ωB97M-V/C-PCM//B3LYP-D4 run on the aqueous cleavage of the Ga-O bond of GaF2(H2O)-OGa(OH)2(H2O) (a cluster model of Ga2O3) by HF, 3 further explicit waters, etchant at 1 mol/L, a path on which the metal first binds the new group (remark: this method missed its lab check; the metal has fewer neighbors than in many solids, so may react far more easily than its film; the metal may hold too few waters; ωB97M-V's barriers on metals are below measured ones; forms with a further bridge, which can be much lower, were left out) finished: free energy of activation ΔG_act (25 °C, max. rise from reactants or any prior minimum) = 42.8 kJ mol⁻¹, log10 of the pseudo-first-order Eyring rate constant per bond in s⁻¹ at 25 °C and 1 mol/L etchant = 5.3